Computed values

When NdGa6 (P4/nbm) is calculated with mBEEF, the electronic density of states near the Fermi level (within about 0.4 eV) is 0.428 states/eV per atom, the spin polarisation in the vicinity of the Fermi level is 35.28 % and the maximum spin magnetic moment on a single atom is 3.039 μ_B.